DFT results

Within transition-state theory on r²SCAN+rVV10, a single Ga adatom on bare GaN(10-10) (remark: this method missed its lab check on barriers; the prefactor is assumed, and may be tenfold off) is found to have a hopping rate per path in the easiest direction at 25 °C of 43000 s⁻¹, a hopping rate per path in the easiest direction at 100 °C of 1.7e+06 s⁻¹, a hopping rate per path in the easiest direction at 250 °C of 1.1e+08 s⁻¹ and a hopping rate per path in the easiest direction at 400 °C of 1.1e+09 s⁻¹.
Within r²SCAN+rVV10//rev-vdW-DF2, the reaction Co(Cp)* → Co* + (Cp)* on Al/Co-terminated CoAl(110) (remark: the same calculation in rev-vdW-DF2 missed its lab check; the energy of spin polarization is rev-vdW-DF2's; may be too high, as its change with spin is borrowed; a much lower path may exist; DFT didn't follow the whole path; the slab's lower magnetic state isn't used) is found to have a forward activation barrier from the adsorbed reactant of 1.48 eV.
The reaction [C2H2N3]* + Ru(EtCp)2 → EtCp* + [C2H2N3]Ru(EtCp) (Ru(EtCp)2 = bis(ethylcyclopentadienyl)ruthenium) at a full inhibitor layer of 1,2,4-triazole (bound by triazole + OH* → C2H2N3* + H2O; 3.4 per nm²) on a-SiO2 with a surface OH coverage of 4.1 per nm² (1.45 nm² cell) was studied in HSE06-D3(BJ)//r²SCAN+rVV10 (remark: not checked against measurements; one patch of a glass that a learned potential made; the slab has a lower form), where its energy of the separated products relative to the separated reactants equals 2.39 eV.
SiN on Mo(321) was studied in r²SCAN+rVV10//rev-vdW-DF2 (remark: the same calculation in rev-vdW-DF2 missed its lab check), where its energy of formation from NH3(g), SiH4(g) and H2(g) equals -2.24 eV.
the reaction Si2H6* → SiH3SiH2* + H* on W(110) was studied in r²SCAN+rVV10//rev-vdW-DF2 (remark: the same calculation in rev-vdW-DF2 missed its lab check; an adsorbate has partly split; it probably has a faster way to split; further bonds break past the saddle), where its forward activation barrier from the adsorbed reactant equals 0.03 eV.
Within HSE, substrate-free 1L 2H-WSe2 with one Cr adatom (remark: such sites, shapes and spins missed their lab check) is found to have a total spin magnetisation (q = +1) of 5 μ_B, a Cr–Se bond length to the nearest neighbor (q = +1) of 2.59 angstrom, a height of the Cr atom above the outermost atomic plane (q = +1) of 1.70 angstrom, a Cr Bader charge, charge state +1 of 0.81 e, a total spin magnetisation (q = 0) of 6 μ_B and a Cr–Se bond length to the nearest neighbor (q = 0) of 2.77 angstrom.
the fcc Al Σ17 [1-10](223) symmetric tilt GB was studied in r²SCAN, where its r_max of interstitial sites (site centre to nearest nucleus) equals 2.23 angstrom.
the reaction of [Hf(OH)4(H2O)2] with C3H7NO2 in water to give [Hf(C3H6NO2)(OH)3(H2O)] and 2 H2O (ligand, in any protonation state: β-alaninate) was studied in PBE0-D3(BJ)/SMD//B3LYP-D4 with no outer waters (remark: not checked against measurements, and ωB97M-V/SMD's mean absolute error on binding constants is 8.1 log units), where its log10 equilibrium constant (25 °C) equals 5.2.
the reaction cyclo[CH(SiCl)CHCHCHCH]* → cyclo[CH(Si)CHCHCHCH]* + Cl* on Ni/Si-terminated NiSi(010) (axes b < a < c) was studied in harmonic transition-state theory on r²SCAN+rVV10//rev-vdW-DF2 (remark: the same calculation in rev-vdW-DF2 missed its lab check on barriers; a lower minimum than the products' lies just after the saddle), where its log10 of the reverse rate constant in s⁻¹ at 300 °C, per site at unit coverages equals 12.6.
FC6H4NH2 adsorbed on bare Cu(111) slab (0.88 nm² cell, gas at 10 Pa) was studied in transition-state theory on r²SCAN+rVV10, where its log10 of the equilibrium fractional coverage of the molecular (non-dissociated) precursor state at 250 °C, ignoring its reactions equals -2.8.
Within optB88-vdW//rev-vdW-DF2, the reaction CO* → C* + O* on Al-terminated γ-TiAl(110) (remark: the same calculation in rev-vdW-DF2 missed its lab check) is found to have a forward activation barrier from the adsorbed reactant of 0.29 eV and an E_TS − E(gas-phase reactant) of -1.29 eV.
Mo(cyclo[CCHCHCHCH])Cp adsorbed on Si-terminated Mo3Si(110) was studied in rev-vdW-DF2 (remark: this method missed its lab check), where its formation energy (reference species: Mo(s), CH4(g), H2(g)) equals 9.73 eV.
Within transition-state theory on optB88-vdW//r²SCAN+rVV10, the reaction C4H10N* + H2O → BuNH2 + OH* at a full inhibitor layer of butylamine (bound by BuNH2 → C4H10N* + ½ H2; 2.5 per nm²) on bare Ru(0001) slab (1.57 nm² cell, gas at 10 Pa) (remark: r2SCAN+rVV10 missed its lab check on layers' densities and losses; a higher saddle may lie on the way; the loss may only thin the layer) is found to have a log₁₀ of the net reaction rate per surface site (s⁻¹) at 150 °C, side reactions ignored of -2.1, a log₁₀ of the net reaction rate per surface site (s⁻¹) at 250 °C, side reactions ignored of -1.5, a log₁₀ of the net reaction rate per surface site (s⁻¹) at 350 °C, side reactions ignored of -1.2 and a log₁₀ of the net reaction rate per surface site (s⁻¹) at 450 °C, side reactions ignored of -0.9.
a shorted capacitor of wurtzite Al0.67Sc0.33N (0001) on Ti-ended TiN(111) and under Al(111) (8 cation planes thick, ordered alloy with zigzag chains of the rarer cation, rock-salt TiN and fcc Al strained to fit the film, abrupt single-domain model, polarized toward the top interface) was studied in PBEsol with a finer k-mesh on r²SCAN+rVV10 geometries (remark: the same calculation in HSE06 missed its lab check; the bottom electrode is strained by up to 5.6%), where its electron barrier height for polarization directed away from the interface equals 0.44 eV, its Φ_n (P pointing toward the interface) equals 0.85 eV, its hole injection barrier at the electrode from which the polarization points away equals 2.39 eV and its p-type Schottky barrier with polarisation pointing towards the interface equals 1.98 eV.
the gas-phase DI channel e⁻ + TiF2Cl → 2e⁻ + TiF2⁺ + Cl was studied in ωB97M-V//ωB97X-D3(BJ) (remark: not checked against measurements), where its thermochemical threshold E_th(0 K) equals 12.60 eV.
Within GGA-PBEsol, the band of the N-H stretch of weakly hydrogen-bonded NH bonded to three Al (6 modes per cell) on NH2/H-terminated AlN(10-10) (one NH2 on each surface Al, one H on each surface N) (0.9 nm² cell) is found to have a mean length of the bonds involved in the stretch of 1.044 angstrom.